DFT results

According to rev-vdW-DF2, the reaction SiH4* → SiH3* + H* on Ni-terminated δ-Ni2Si(100) (axes b < a < c) precovered with 13.4 Si per nm² (1.05 nm² cell) (remark: the surface itself rearranges) has a Si-H separation at the saddle point for the dissociating bond of 1.78 Å, a TS imaginary mode frequency with a frozen slab (absolute value) of 350 cm-1, a net QTAIM charge on the adsorbate in the transition state of -0.30 e and a change in forward activation energy on including zero-point energy of -0.07 eV.

At the rev-vdW-DF2 level, SiH3N(CH3)2* dissociation into SiH2N(CH3)2* and H* on Si-terminated TaSi2(10-12) with 7.9 preadsorbed Cl atoms per nm² (surface cell area 1.53 nm²) (remark: the layer has a lower arrangement that the search missed; the surface itself rearranges; the layer rearranges into a higher form than its reference, and a lower one may exist; may include a further rebuilding of the surface) shows a Si-H separation at the saddle point for the dissociating bond of 2.29 Å, a TS imaginary mode frequency with a frozen slab (absolute value) of 349 cm-1, a net QTAIM charge on the adsorbate in the transition state of -0.70 e and a change in forward activation energy on including zero-point energy of -0.06 eV.